formula  symmetry  case  functional  remark  result
W2Mo2Se5Te3  P3m1, no. 156  chlorine replacing selenium (ClSe) (site 4 of 5), 1 of 15 replaced  DFT-PBEsol  -  computed HOMO-LUMO gap 0.000 eV
In3GaP4  Cm  -  DFT-PBEsol  -  effective mass of electrons 0.06 m_e
SrMn2As2  P-3m1, no. 164  (11-20)-oriented surface, slab thickness = 4.0 Å  DFT-PBEsol  not the ground state  net spin moment 1.35 μB per atom
SnGe  Pmma, no. 51  indium replacing tin (InSn), 25% In-doped  vdW-DF-cx  -  electronic DOS in a window of about ±0.4 eV centered on the Fermi energy 0.175 states/eV per atom